{"compound": "bare α-Al2O3(0001) slab", "system": "ordered monolayer of the carboxylic acid C19H38O2 (R-COOH → RCOO* + H*, R = octadecyl, H* on a surface anion), molecules packed at 5.11 per nm², 1 to a cell", "method": "rev-vdW-DF2", "number of gauche defects in the tails [per cell]": 0, "average number of molecule–surface bonds [per molecule]": 1, "molecule–substrate bond length d(O–Al) [angstrom]": 1.79}
{"compound": "clean copper (100) surface", "system": "ordered monolayer of the carboxylic acid C5H10O2 (R-COOH → RCOO* + ½ H2, R = butyl), molecules packed at 5.26 per nm², 2 to a cell", "method": "rev-vdW-DF2", "number of gauche defects in the tails [per cell]": 0, "average number of molecule–surface bonds [per molecule]": 2.5, "average distance from the adsorbate's O to the surface Cu atoms it is bonded to [angstrom]": 2.03}